{"formula": "gaseous SiF2(NH2)", "case": "name: amidodifluorosilicon", "xc": "binary-encounter-Bethe (BEB) theory on Hartree-Fock orbitals with an ωB97M-V threshold", "remark": "not checked against measurements", "total electron-impact ionization cross section at 70 eV [Å²]": 6.44, "total electron-impact ionization cross section at 100 eV [Å²]": 6.64, "total electron-impact ionization cross section at 200 eV [Å²]": 5.76, "total electron-impact ionization cross section at 500 eV [Å²]": 3.64, "total electron-impact ionization cross section at 1000 eV [Å²]": 2.27}
{"formula": "gaseous CCl3I", "case": "name: trichloroiodomethane", "xc": "binary-encounter-Bethe (BEB) theory on Hartree-Fock orbitals with an ωB97M-V threshold", "remark": "not checked against measurements", "total electron-impact ionization cross section at 70 eV [Å²]": 15.7, "total electron-impact ionization cross section at 100 eV [Å²]": 14.9, "total electron-impact ionization cross section at 200 eV [Å²]": 11.4, "total electron-impact ionization cross section at 500 eV [Å²]": 6.47, "total electron-impact ionization cross section at 1000 eV [Å²]": 3.87}